Calculated properties

Crystal; Symmetry; Case; Method; Calculated bandgap [eV]
Mg3S2Te; P-3m1; under uniaxial strain of -1% in the [11-20] direction; PBE0; 1.45